Computed values

r2SCAN predicts that NiNbO4(001) in P2/c (thickness t = 9.9 Å) has a mean distance to the nearest neighbour of 1.859 Å, a distance between the film's outermost nuclei of 9.523 Å and a shortest distance between two atoms of 1.823 Å. r2SCAN gives the (110) surface of Rb2ClI in P4/mmm (5.8 Å film) a mean distance to the nearest neighbour of 3.391 Å, a distance between the film's outermost nuclei of 3.421 Å and a shortest distance between two atoms of 3.275 Å. PBE predicts that thortveitite-type Mg2As2O7(110) (thickness t = 5.2 Å) has a mean distance to the nearest neighbour of 1.772 Å, a distance between the film's outermost nuclei of 4.305 Å and a shortest distance between two atoms of 1.700 Å. PBEsol gives the (100) surface of C49 HfSi2 in Cmcm (3.7 Å film) a mean distance to the nearest neighbour of 2.465 Å, a distance between the film's outermost nuclei of 3.163 Å and a shortest distance between two atoms of 2.367 Å.